First-principles data

At the DFT (PBEsol) level, TaPt2Ni in I4/mmm shows a mean density of states in a window of roughly ±0.2 eV centred on E_F of 0.416 states/eV per atom and an average v_F of 4.907 10⁵ m/s.
At the DD-RSH-CAM level, CsSbTe2 in R3m (under +1.2% shear between [0001] and [11-20]) shows a computed min. direct gap of 1.632 eV.
At the DFT (r2SCAN) level, Hf2CoSi2 in C2/m (+3% biaxial strain in the (001) plane) (remark: doubtful) shows an E_strained − E_unstrained of 29.99 meV atom⁻¹.
According to DD-r2SCANH, Rb2TaNbO6 in Imm2 has a computed band-gap energy of 4.5 eV.